Task: estimate the r²SCAN+rVV10 result for the reaction SiH2Cl2(g) → SiHCl2* + H* (dissociative adsorption) at two bonded surface atoms (bare Si and bare Si) on otherwise hydrogen-terminated Si(110) surface (1.25 nm² surface cell).
Answer: d(Si–Si) at the TS (bond formed) 2.94 angstrom, TS distance between the H and Si atoms that become bonded 1.65 angstrom, d(Si–H) at the TS (bond cleaved) 1.65 angstrom and lower bound on the imaginary frequency of the transition state 117 cm⁻¹

Q: What does r²SCAN+rVV10 give for the reaction SiHCl3(g) → SiHCl2* + Cl* (dissociative adsorption; the two halves go to facing atoms of two dimer rows) at whichever two nearby dimer atoms give the lowest path (bare Si and bare Si) on clean Ge(001)-2×1, with its top layer of Si (2.56 nm² cell)?
A: The d(Si–Si) at the TS (bond formed) is 3.09 angstrom, the TS distance between the Cl and Si atoms that become bonded is 2.45 angstrom, the d(Si–Cl) at the TS (bond cleaved) is 2.18 angstrom and the lower bound on the imaginary frequency of the transition state is 102 cm⁻¹.